Calculated properties

amorphous In-Ga-Zn oxide (In:Ga:Zn = 2:1:2), In atom (neighbours O at 2.11, 2.14, 2.25, 2.30 and 2.47 Å; H at 1.84 Å; nearest metal In at 3.15 Å; 1.84 Å from the defect) at an O vacancy with one H 2.1 Å away (charge -1; as H on metal; the missing O was bonded to 3 In and 1 Zn; the metals nearest to the vacant site are Zn at 1.7 Å, In at 1.7 Å, In at 2.1 Å, In at 2.6 Å and Zn at 3.6 Å) / HSE06 on r2SCAN geometries (remark: such values missed their lab check, which had only other elements; a learned potential made the glass; it may ionize in a larger cell; metals trap two of the electrons, and in HSE06 such forms are almost never as stable as charge +1) / C_Q(¹¹⁵In) -332 MHz / electric field gradient asymmetry parameter 0.83
hydroxylated monoclinic HfO2(-111), with 2.3 terminal OH, 2.3 bridging OH and 2.3 H2O per nm², recoil ejection of Hf from the surface, kick along the outward normal to the Hf atom, which has 6 Hf-O bonds to the surface and lies 2.31 Å below the highest atom, 1.31 nm² cell at 0 K, one trajectory after a recoil of 20.85 eV, the departing fragment being the kicked atoms with any ligands that hung on them, less any that have broken away / r2SCAN molecular dynamics (remark: may be off, as the trajectory didn't conserve energy well) / kinetic energy associated with the fragment's normal velocity at 122.8 fs 2.43 eV / kinetic energy associated with the fragment's normal velocity at 155.8 fs 1.75 eV / kinetic energy associated with the fragment's normal velocity at 194.89 fs 1.21 eV / kinetic energy associated with the fragment's normal velocity at 249.37 fs 0.76 eV / kinetic energy associated with the fragment's normal velocity at 298.88 fs 1.65 eV / kinetic energy associated with the fragment's normal velocity at 346.42 fs 0.63 eV
a 4-atom Cu cluster on α-cristobalite SiO2(101) with 4.9 single silanols per nm², lowest form found, unreacted with the surface / HSE06+D3(BJ)//r2SCAN+rVV10 (remark: the same calculation in r2SCAN+rVV10 missed its lab check; the intact adatom is only metastable; the flat form isn't level) / energy released per atom when isolated adatoms aggregate into the cluster (positive if exothermic) 1.26 eV
zinc-blende indium phosphide, oxygen–phosphorus complex (O_{P}–P_{In}), q = +3, C3v / PBEsol at r2SCAN's lattice / P–O bond length at the defect (64-site supercell, single k-point) 1.519 Å
SiH3SiHSiH3 adsorbed on Ru/Si-terminated CsCl-type RuSi(110) precovered with 6.2 CO per nm², slab area 0.97 × 10⁻¹⁴ cm² per cell / RPBE//rev-vdW-DF2 (remark: the same calculation in rev-vdW-DF2 missed its lab check on clean surfaces; an adsorbed state may be short-lived) / formation energy w.r.t. SiH₄(g) + H₂(g) 0.68 eV
sapphire (alumina), carbon–hafnium complex (C_{O}–Hf_{Al}), charge 0, spin 1/2, about C1 symmetry, nucleus: Al with 5 O at 1.83 to 2.09 Å and 1 C at 1.94 Å, 1.94 Å from the atom with the most spin / DD-PBE0 on HSE06 geometries / quadrupole coupling constant CQ(²⁷Al) -12.4 MHz / local spin population from Voronoi analysis 0.010 electrons
a-Si:H supercell of composition H₁₂Si₁₀₈ (hydrogen atomic fraction 10%), reaction Si-H + CH3OH → Si-OCH3 + H2 of one molecule with one Si-H bond, for a typical Si–H bond of 1.5 Å, d(Si–H) = 1.50 Å and d(Si–Si) = 2.33, 2.35, 2.48 Å at the attacked Si, departing H coordinated to 1 Si / PBE0-D3(BJ) on r2SCAN+rVV10 geometries (remark: a learned potential made the glass) / theoretical Γ-point band gap of the cell before the molecule is introduced 2.23 eV / theoretical Γ-point band gap of the supercell in the pre-reaction complex 2.23 eV / theoretical Γ-point band gap of the product supercell 2.22 eV
zero-bias MIM junction of FE HfO₂(001) (Pca2_1) with W(110) on both sides, 8 cation planes thick, bcc W strained to fit the film, abrupt single-domain model, polarization counted from cubic fluorite, with 1 O removed for each outermost cation at its top interface, polarized away from the top interface, at the interface that the polarization points away from / r2SCAN+rVV10 (remark: not checked against measurements) / distance between the film's outermost cation plane and the first electrode plane 2.59 Å / buckling of the first electrode layer 0.15 Å / Bader charge per unit area of the electrode half nearer the interface -3.77 e/nm²
short-circuited ZrB₂(0001)/ZrO₂(001)/ZrB₂(0001) capacitor with a polar Pca2_1 film and B-terminated electrodes, 8 cation monolayers, single-domain state, abrupt contacts to AlB₂-type ZrB₂ strained onto the film, P defined relative to centrosymmetric cubic fluorite / PBEsol on r2SCAN+rVV10 geometries (remark: not checked against measurements) / out-of-plane E-field in the film (negative if depolarizing) 2.7 MV/cm
chlorine interstitial (Cl_i) in low-density amorphous InGaZnO₄, density 5.24 g/cc, average over sites / r2SCAN + transition-state theory (remark: a learned potential made the glass; not checked against measurements; a lower hop is often missed; one hop doesn't show how mobile it is; leaves out hops that are too fast for the theory, which lowers the mean) / log₁₀ of the minimum-barrier Cl site-to-site hop rate (per s), charge -1, at 100 °C 3.1 / log₁₀ of the minimum-barrier Cl site-to-site hop rate (per s), charge -1, at 250 °C 5.8 / log₁₀ of the minimum-barrier Cl site-to-site hop rate (per s), charge -1, at 400 °C 7.3
amorphous InGaZnO₄ capped with amorphous Al₂O₃, O atom (bonded to 1 H at 0.97 Å and 2 In at 2.15 to 2.22 Å; bonded to the added H; 6.9 Å into the amorphous InGaZnO4 from the interface) at W on Ga's site with added H (charge +4; 6.7 Å into the amorphous InGaZnO4 from the interface) in a stack / HSE06 ΔSCF (remark: atoms' shifts narrowly missed their lab check; one small model of the interface; includes a wider rearrangement of the stack) / core-level shift (CLS) of O 1s from its mean binding energy inside the pristine (defect-free) amorphous InGaZnO₄ 2.13 eV
hexagonal zirconium in P6₃/mmc, bound vacancy–boron pair, exposed to B₂H₆ and H₂ at 1 bar each, equilibrium vacancy population, compound formation suppressed / PBEsol on rescaled r2SCAN geometries (remark: not checked against measurements; a site further from the vacancy may bind it more) / log₁₀ ceq (dissolved B atoms per host atom, T = 100 °C) -16.0 / log₁₀ ceq (dissolved B atoms per host atom, T = 400 °C) -6.2
F loss from SiFI₃* to give SiI₃* and F* on the Si-terminated (210) facet of HfSi (axis convention b < c < a) / r2SCAN+rVV10//rev-vdW-DF2 (remark: the same calculation in rev-vdW-DF2 missed its lab check; an adsorbate has partly split; it probably has a faster way to split) / ETS − EIS, with the adsorbed reactant as initial state 1.47 eV
wurtzite BeO with Zn on 25% of the cation sites, stress-free, one quasi-random Be36Zn12O48 cell, uniform polarization reversal through the layered hexagonal structure / r2SCAN+rVV10 / transition-state volume per cation 17.57 Å³ / axial ratio c/a of the saddle-point configuration 1.766 / theoretical energy band gap (at the transition state) 3.96 eV
Si(111)–OH, one impact of a neutral 25 eV Ar atom, incident along the normal, aimed at a point 0.1 Å from the highest Si atom, on a line that passes 0.70 Å from H 2.1 Å above the top and 0.18 Å from O 1.7 Å above the top, slab at 0 K, at the moment of the greatest force on the projectile / DFT-r2SCAN (remark: not checked against measurements; one trajectory, not a mean) / potential energy with respect to the substrate at rest and the projectile at infinite separation 11.01 eV
4-atom Au cluster on the β-Si₃N₄(10-10) surface with NH₂ and NH groups at 4.5 and 4.5 per nm², respectively, lowest-energy structure found, unreacted with the surface / DFT-PBEsol (remark: the same calculation in r2SCAN+rVV10 missed its lab check; may include a change of the surface itself) / energy released per atom when isolated adatoms aggregate into the cluster (positive if exothermic) 1.45 eV / binding energy of one atom to the rest of the adsorbed cluster, relative to an isolated adatom (positive if bound) 2.12 eV / excess energy per atom relative to the bulk metal 1.07 eV / average binding energy per atom of the supported cluster, free-atom reference (positive = bound) 2.67 eV / reaction energy for dissociation into adsorbed fragments of 2 and 2 atoms 0.08 eV
gaseous WSCl, name: chlorosulfidotungsten / binary-encounter-Bethe (BEB) theory on G0W0 levels//ωB97X-D3(BJ) (remark: not checked against measurements) / electron-impact total ionization cross section (TICS) at 70 eV 13.0 Å² / electron-impact total ionization cross section (TICS) at 100 eV 12.3 Å² / electron-impact total ionization cross section (TICS) at 200 eV 9.33 Å² / electron-impact total ionization cross section (TICS) at 500 eV 5.31 Å² / electron-impact total ionization cross section (TICS) at 1000 eV 3.18 Å²
intermediate in the aqueous oxidation of the Si-H bond of SiH-H on an edge of a ten-atom cage cut from silicon and capped with H, as on a (100) face (a cluster model of silicon) by H2O2 with F⁻, 3 further explicit waters, etchant at 1 mol/L, its parts already together, multistep oxidation; at this point: adduct / ωB97M-V/SMD//B3LYP-D4 / Wiberg bond order between the central Si and the leaving H 0.88 / intrinsic atomic orbital (IAO) charge on the Si center 0.52 e / leaving H atom charge (IAO) -0.16 e / Wiberg bond order (WBO) of the new silicon–oxygen bond 0.35
gas-phase formation of W(CH₃CH₂O)F₅ and HF from WF₆ and CH₃CH₂OH by protonolysis / r2SCAN-D4//ωB97X-D3(BJ) (remark: the same calculation in ωB97M-V missed its lab check on activation energies) / ΔH‡(298 K) relative to separated reactants on the singlet surface 38.9 kJ mol⁻¹
cubic ordered Mg₀.₁₂₅Zn₀.₈₇₅Se in F-43m, tantalum interstitial, ordered alloy / r2SCAN with HSE06 band edges (remark: a lower state may be missing; spin-orbit coupling matters here, and is left out; less sure for a partly filled d or f shell; a charge may not be stable; an unsure finite-size correction; the host's gap may be too narrow) / (5+/3+) level relative to the valence band maximum 0.04 eV / (5+/3+) level's depth below the conduction band minimum 2.45 eV
rock-salt magnesium oxide, nitrogen dopant on an oxygen site, total spin moment of 1 μB in the +2 charge state and 2 μB in the +1 charge state / DFT-r2SCAN (remark: one charge is never the lowest (negative U); a lower electronic state was found; one charge would lose its carrier to a band; such energies were too low in their lab check) / Eem^vert (e⁻ capture, initial q = +2) 1.14 eV / vertical photoionization energy for hole emission from charge state +2 4.56 eV
rock salt ZnO with Li on 25% of the cation sites and Ga on 25% of the cation sites, stress-free, one quasi-random Zn24Li12Ga12O48 cell / r2SCAN+rVV10 (remark: this method missed its lab check) / E − Ewz -2.0 meV per formula unit
individual Cr adatom at the Ir(111) B-step with triangular microfacets / transition-state theory on r2SCAN+rVV10 (remark: this method missed its lab check on barriers; the search for paths was incomplete; a saddle lies slightly off the traced path) / hopping rate per path for step descent at 25 °C 150000 s⁻¹ / hopping rate per path for step descent at 100 °C 4.1e+06 s⁻¹ / hopping rate per path for step descent at 250 °C 1.8e+08 s⁻¹ / hopping rate per path for step descent at 400 °C 1.4e+09 s⁻¹
gas-phase adduct of In(CH₃)₂(NH₂) with NH₃ preceding protonolysis to In(CH₃)(NH₂)₂ and CH₄, multiplicity: singlet / ωB97X-D3(BJ) / entropy relative to the separated reactants at 298 K and 1 bar -144.9 J/(mol K) / Hirshfeld partial charge summed over the first reactant's atoms -0.19 e